With DFT-PBEsol, we obtain for Sn_3/RuAl(110) (clean surface) (without surface reaction) (remark: the same calculation in r2SCAN+rVV10 missed its lab check) an energy change on going from the flat-lying to the heaped or upright form of 1.90 eV.

With DFT-PBEsol, we obtain for the step along [-12-10] on the (10-10) surface of Co (P63/mmc) (unreconstructed, terrace ending in a close pair of planes, one layer high, from the vicinal (40-41) surface with terraces 15.8 Å wide, second lowest-energy edge termination in PBEsol, whose least coordinated atom is Co with 6 neighbours, mean over the Co atoms with 10 neighbours within 2.92 Å) a displacement u⊥ from the bulk lattice site (normal to the vicinal plane, positive outwards) of 0.01 angstrom, a mean signed deviation of bond lengths from their bulk values of -0.5 %, a centroid of the occupied d-projected DOS with respect to EF of -2.14 eV and an on-site magnetic moment m of 1.66 μB.

With DD-PBE0 on HSE06 geometries, we obtain for the Al_Sn–Al_Sn center in rutile tin(IV) oxide (charge 0, spin 1, about C1 symmetry, nucleus: Sn with 6 O at 2.02 to 2.23 Å, 3.74 Å from the atom with the most spin) (remark: the isotropic part lacks core polarization) an isotropic ¹¹⁹Sn hyperfine coupling constant A_iso of 49.8 MHz and an A_dip(¹¹⁹Sn) (A∥ = A_iso + 2A_dip) of 2.84 MHz.

Calculations on a single zirconium atom on the (100) face of copper with r2SCAN+rVV10 yield a ΔEex (exchange with a surface atom) of -0.964 eV.

With r2SCAN+rVV10, we obtain for t-PbZr₀.₅Ti₀.₅O₃(001) (space group P4mm) between TiC(001) electrodes in short circuit (16 cation planes thick, ending in (Zr,Ti)O2 below and PbO above, ordered alloy, rock-salt TiC strained to fit the film, abrupt single-domain model, polarized toward the top interface) (remark: not checked against measurements; the electrode is strained by up to 7.7%; carriers spilled into the film in r2SCAN+rVV10, so barriers and fields reflect a pinned band edge, not the interface) an out-of-plane electric field E_film (negative if opposed to the polarization P) of -3.7 MV/cm.

With HSE06 on r2SCAN geometries, we obtain for a Ga atom (with a share of the trapped electrons; neighbours O at 1.87, 1.94 and 1.99 Å; nearest metal Ga at 2.57 Å; 1.54 Å from the defect) at an O vacancy (charge 0; the missing O was bonded to 1 In and 2 Ga; nearest metals Ga at 1.4 Å, Ga at 1.5 Å, In at 3.3 Å, In at 3.4 Å and Ga at 3.5 Å) in amorphous In-Ga-Zn oxide (In:Ga:Zn = 1:2:1) (remark: such values missed their lab check; a learned potential made the glass; includes a lasting rearrangement of the glass) a nuclear quadrupole coupling constant C_Q of ⁷¹Ga of -25.2 MHz and a quadrupolar asymmetry of 0.43.

Calculations on an O atom (bonded to 2 In and 2 Ga; 3.48 Å from the defect) at interstitial H (charge -1; as a hydroxyl; nearest metals Ga at 2.3 Å, Ga at 2.5 Å, Ga at 2.5 Å, Ga at 2.9 Å and In at 3.3 Å) in amorphous indium gallium zinc oxide with an atomic ratio of In:Ga:Zn = 1:4:1 with DFT-r2SCAN (remark: such values missed their lab check; a learned potential made the glass; metals trap two of the electrons, and in HSE06 such forms are almost never as stable as charge +1; includes a lasting rearrangement of the glass) yield a ¹⁷O NMR quadrupolar coupling parameter C_Q of 4.43 MHz and a quadrupolar asymmetry of 0.30.

Calculations on the second transition state in the aqueous cleavage of the Si-O bond of Si(CH3)2(OH)-OSi(OH)3 (a cluster model of a low-k organosilicate) by HF with H3PO4 (3 further explicit waters, etchant at 1 mol/L, its parts already together, associative path; at this point: H transfer) with B3LYP-D4/C-PCM yield a length of the Si–O bond to the leaving group of 1.836 angstrom and a magnitude of the imaginary frequency ν‡ of 604 1/cm.

With LAK on r2SCAN geometries, we obtain for an O atom (bonded to 3 In and 1 Zn; 3.31 Å from the defect) at an O vacancy holding one H (charge +1; as H on metal; the missing O was bonded to 2 Ga and 1 Zn; nearest metals Ga at 1.8 Å, Zn at 1.9 Å, Ga at 2.8 Å, Ga at 3.2 Å and In at 3.5 Å) in amorphous indium gallium zinc oxide with an atomic ratio of In:Ga:Zn = 10:1:1 (remark: such values missed their lab check; a learned potential made the glass) a ¹⁷O NMR quadrupolar coupling parameter C_Q of 1.49 MHz.

Calculations on gaseous ZrCl3(hmds) (name: (bis(trimethylsilyl)amido)trichlorozirconium) with binary-encounter-Bethe (BEB) theory on G0W0 levels//ωB97X-D3(BJ) (remark: not checked against measurements) yield a ⟨σ_ion v⟩ for Maxwellian electrons at kT_e = 2 eV of 8e-16 m³/s, a ⟨σ_ion v⟩ for Maxwellian electrons at kT_e = 3 eV of 7.6e-15 m³/s, a ⟨σ_ion v⟩ for Maxwellian electrons at kT_e = 5 eV of 5.5e-14 m³/s and a ⟨σ_ion v⟩ for Maxwellian electrons at kT_e = 10 eV of 3e-13 m³/s.

Calculations on the Hf_La–F_O center in hexagonal lanthanum(III) oxide (P3̄m1, No. 164) (charge -1, spin 1/2, on the O site with 6 La at a mean 2.73 Å, about C1 symmetry, nucleus: F with 5 La at 2.59 to 2.95 Å and 2 O at 2.92 to 2.97 Å, part of the defect, 2.76 Å from the atom with the most spin) with DFT-HSE06 (remark: the cell is far too small for this state; in a test radical the isotropic part was over 25% off the all-electron value) yield an isotropic ¹⁹F hyperfine coupling constant of 6.51 MHz and a ¹⁹F axial hyperfine parameter (A∥ − a_iso)/2 of 0.65 MHz.

Calculations on the ligand transfer F* + HI → I* + HF, which hands I to a top Hf atom (originally bonded to 6 F) on HfF4(100) (1.52 nm² cell) with rev-vdW-DF2//r2SCAN+rVV10 (remark: not checked against measurements) yield an adsorption energy of the reactant in the initial state, negative when bound of -0.48 eV, a reaction energy from the separated reactants to the separated products of 0.42 eV, an energy of the adsorbed products relative to the separated reactants, before desorption of 0.04 eV and a reaction energy of the product desorption step of 0.38 eV.

Calculations on the reaction Si(SiH3)4(g) → Si(SiH3)3* + SiH3* (dissociative adsorption) at the two atoms of one dimer (bare Ge and bare Ge) on H-terminated Ge(001)-(2×1) except at the reaction site (lateral cell area of 2.56 nm²) with RPBE//r2SCAN+rVV10 (remark: not checked against measurements) yield a ΔE_ads before reaction (negative if bound) of 0.25 eV and a ΔE_rxn from the separated reactants to the product of -0.55 eV.

Calculations on an extra In atom in amorphous HfO2 (charge +2, Fermi level at mid-gap, mean over cells' lowest sites) with r2SCAN+rVV10 on r2SCAN geometries (remark: not checked against measurements; a learned potential made the glass; charge or spin leaves the guest in some cells; the glass settled further in some cells) yield an insertion energy relative to bulk In of 0.84 eV and an E_sol vs. isolated In atom of -1.81 eV.

With ωB97M-V/SMD//B3LYP-D4, we obtain for the aqueous cleavage of the B-O bond of B(OH)F-OSi(OH)3 (a cluster model of borosilicate glass) by water (helped by H3PO4) (3 further explicit waters, etchant at 1 mol/L, associative path) (remark: this method missed its lab check; no saddle was found, so a constrained structure stands in for it) an electronic energy of TS4 (B–O bond cleavage) relative to the separated reactants of -34.9 kJ mol⁻¹.

With HSE06 on r2SCAN geometries, we obtain for an H atom (of a hydroxyl; nearest O at 0.971 and 1.92 Å; its O has Zn at 1.97 Å (which has 4 O), Zn at 1.98 Å (4 O), Zn at 2.46 Å (5 O)) at interstitial H (charge +1; as a hydroxyl; nearest metals Zn at 2.3 Å, Zn at 2.3 Å, Zn at 2.5 Å, Zn at 2.6 Å and Zn at 2.6 Å) in amorphous gallium zinc oxide with an atomic Ga:Zn ratio of 1:5 (remark: such values missed their lab check, which had only other elements; a learned potential made the glass) a C_Q(²H) of 0.277 MHz and a quadrupolar asymmetry of 0.06.

Calculations on the reaction Ti-O + HF → Ti-F + H-O of one molecule with one Ti-O bond in a-SrTiO₃ (at one 1.78 Å bond picked as typical, with the attacked Ti bonded to 4 O, and the leaving O to 1 Ti and 3 Sr at angles of 99°, 108° and 133° to the bond, before the molecule comes) with r2SCAN+rVV10 (remark: a learned potential made the glass) yield a partial charge of the attacked titanium from Bader analysis of 2.15 e and a net Bader charge on the departing O of -1.27 e.

Calculations on amorphous As₂Se₃ with one added Al atom (in charge state +1, mean value across supercells) with r2SCAN+rVV10 on r2SCAN geometries (remark: the same calculation in r2SCAN missed its lab check; a learned potential made the glass; the guest binds to a flaw of the glass in some cells) yield a diffusion barrier for 10 Å of travel starting at the global-minimum site of 1.82 eV.

Calculations on the band of the Si-O stretch of OH bonded to Si (mixed with the motion of the slab's own bonds; bend of OH bonded to Si; the lower in wavenumber of 2 such; 2 modes per cell) at the reacting site after the step O-Hf(C5H5)2Cl* + H2O → O-Hf(C5H5)2(OH)* + HCl (earlier: HfCp2Cl2 binds at O-H and loses Cl as HCl) on hydroxylated α-cristobalite SiO₂(101) (single silanols, 4.9 OH/nm²) (A_cell = 1.6 nm²) with rev-vdW-DF2 (remark: not checked against measurements; the product may have lower forms) yield a surface-normal component of the infrared intensity per cell of 91 km/mol.

With PBEsol on r2SCAN geometries, we obtain for vacancy-assisted Ag migration in Mo₂C (molybdenum hemicarbide) (Pbcn, No. 60) (on the Mo site, paired with a V_Mo, axes a < c < b, rich limits from the pure elements or spontaneous vacancy formation, competing phases ignored) (remark: the same calculation in r2SCAN missed its lab check; diffusion in real samples may be far faster) an Ea for diffusion, equilibrium cv, Mo-rich of 5.52 eV and an Ea for diffusion, equilibrium cv, C-rich of 5.22 eV.

Calculations on a C atom (bonded to 3 H and N; one of 6 alike) of intact adsorbed HfCp(NMe2)3 on adsorbate-free W (110) facet (adsorbed at an areal density of 0.88/nm²) with r2SCAN ΔSCF on r2SCAN+rVV10 geometries (remark: not checked against measurements; partly dissociated, with a bond stretched by over 18%) yield an initial-state part of the C 1s shift (relative to C bonded to 3 H and N in gaseous HfCp(NMe2)3, after adding the adsorbate-free surface's work function) of 1.49 eV.

With r2SCAN+rVV10, we obtain for the clean W-terminated WC(0001) surface with an adsorbed Re_6 cluster (most favorable adsorption geometry found, cluster unreacted with the surface) (remark: this method missed its lab check) a −E_form per atom of the adsorbed cluster, relative to isolated adatoms (positive = stable) of 0.60 eV, an E_(N−1) + E1 − EN (adsorbed clusters and isolated adatom) of 1.36 eV, an energy per metal atom referenced to the bulk phase of the metal of 1.09 eV, an E_bind per atom, free-atom reference (positive = stable) of 6.87 eV, an E_frag (4 + 2 atoms, fragments adsorbed) of 2.08 eV and an E_frag (3 + 3 atoms, fragments adsorbed) of 2.35 eV.

Calculations on ZrO₂ + 12.5 at.% Ce (cation basis), orthorhombic Pbca, antipolar (epitaxial constraint: polar phase (111), biaxial strain -2%, orientation of lowest energy for this phase, 1 SQS, Zr₂₈Ce₄O₆₄) with DFT-r2SCAN (remark: not checked against measurements) yield a pseudocubic short-axis length of 5.077 angstrom, an intermediate edge length of the pseudocubic cell of 5.125 angstrom and a max(apc, bpc, cpc) of 5.267 angstrom.

Calculations on the removal of one surface atom as Mo(g) on Mo(100) slab, initially bare, with H surface coverage of 5.1 atoms per square nanometre (A = 0.79 nm² per surface cell) with RPBE//r2SCAN+rVV10 (remark: not checked against measurements; a rebuilt layer, which a real surface needn't reach; an upper bound; r2SCAN+rVV10's magnetism here may be an artefact) yield a removal energy at the easiest site found, with any ligands taken from the surface of 6.07 eV.

With DFT-r2SCAN, we obtain for a vacancy of Si next to interstitial H in zinc-blende SiGe (F-43m) (an ordered alloy, net spin 2 μB at charge -1 and 1 μB at charge -2) (remark: the spin is unsure; such barriers missed their lab check, and real ones can be far lower) a classical e⁻ capture barrier (CCD curve crossing, q_initial = -1) of 0.00 eV, an Eb (Marcus), electron capture, q = -1 of 0.00 eV and a Marcus barrier for hole capture in charge state -2 of 0.67 eV.

With r2SCAN + T-matrix and Boltzmann transport, we obtain for the point defect Zr_Mg in rocksalt magnesium monoxide (charge state +1, 1 unpaired electron, free-carrier scattering neglected, defect concentration 1 × 10²⁰ cm⁻³) (remark: this method missed its lab check on dopants that give free carriers; leaves out scattering by the defect's spin or reorientation) an average phonon-defect relaxation rate 1/τ at 2 THz, mass mismatch only of 0.95 ns⁻¹, an average phonon-defect relaxation rate 1/τ at 3 THz, mass mismatch only of 8.8 ns⁻¹, an average phonon-defect relaxation rate 1/τ at 4 THz, mass mismatch only of 89 ns⁻¹, an average phonon-defect relaxation rate 1/τ at 6 THz, mass mismatch only of 110 ns⁻¹, an average phonon-defect relaxation rate 1/τ at 8 THz, mass mismatch only of 32 ns⁻¹ and an average phonon-defect relaxation rate 1/τ at 12 THz, mass mismatch only of 20 ns⁻¹.

Calculations on nickel interstitial in amorphous SiBCN with 8% hydrogen (charge 0 e, most stable site in each amorphous cell, cell-averaged) with r2SCAN+rVV10 on r2SCAN geometries (remark: not checked against measurements; the glass is a bond-switching model; the guest binds to a flaw of the glass in some cells; the glass settled further in some cells) yield an insertion energy relative to bulk Ni of 0.27 eV and an E_sol vs. isolated Ni atom of -4.58 eV.

Calculations on Σ3 (111)[11̄0] symmetric tilt grain-boundary diffusion of the substitutional P–vacancy pair, vacancy on Rh sites, in CsCl-type RhAl with RPBE (remark: not checked against measurements) yield a segregation energy relative to the same defect in bulk RhAl (negative = favourable) of -2.02 eV.

Calculations on a single ruthenium adatom on Ta(110) whose surface layer is a quarter Co with DFT-PBEsol (remark: the added element's arrangement is assumed) yield a closest Ta separation at the diffusion saddle point (lowest-barrier hop) of 2.33 angstrom, an adatom z coordinate at the saddle point of the easiest hop, with the clean surface's topmost atom at z = 0 of 1.79 angstrom, a net Bader charge at the saddle point of the lowest-energy hopping path of -0.69 e and an abs(ms) of the adatom from Hirshfeld partitioning, saddle point of the lowest-barrier hop of 0.00 μB.

Calculations on MoO₂I₂ + H₂O₂ → MoO₂(OOH)I + HI (gas-phase protonolysis) with ωB97X-D3(BJ) yield an activation entropy at 298 K and 1 bar relative to the separated reactants on the singlet surface of -172.7 J/(mol K) and a zero-point energy correction to the activation enthalpy from separated reactants (singlet pathway) of -9.6 kJ mol⁻¹.

Calculations on *(CH₃)₃CNH₂ → *CH₃C(CH₂)(CH₃)NH₂ + *H on PF₃*-precovered Ir(111), 2.9 PF₃* nm⁻² (lateral cell area: 1.03 nm²) with harmonic transition-state theory on rev-vdW-DF2 (remark: this method missed its lab check on clean surfaces' barriers; may be too fast, as any rise to the separated fragments isn't counted) yield a log₁₀ of the forward rate constant kf (s⁻¹) at 200 °C of 4.4, a log₁₀ of the forward rate constant kf (s⁻¹) at 300 °C of 5.8 and a log₁₀ of the forward rate constant kf (s⁻¹) at 400 °C of 6.7.

Calculations on octafluorocyclobutane adsorbed on bare Al(111) (non-dissociative adsorption, θ = 0.91 nm⁻²) with r2SCAN+rVV10 yield a substrate deformation energy E_def,sub of 0.00 eV, an adsorbate contribution to the deformation energy of 0.01 eV, an interaction energy of the deformed adsorbate and surface of -0.30 eV and an E_ads,nl (nonlocal dispersion part of the adsorption energy) of -0.23 eV.